DFT results

Within r²SCAN, Si: silicon with 1 B, 1 O and 1 H added, and 2 Si removed, structure 7efd51 is found to have an energy change from the start of -0.72 eV. Within r²SCAN, HfO2: monoclinic HfO2 with 2 N and 1 O added, structure e17d9c is found to have an energy change from the start of -0.90 eV.